Simulation summary

| Formula | Symmetry | Theory | Calculated k-mesh bandgap (can be wider than the actual bandgap, values under 0.1 eV given as 0) [eV] |
|---|---|---|---|
| PbFe2Ca2O7 | Cmc2_1, orthorhombic | DFT (r2SCAN) | 0.41 |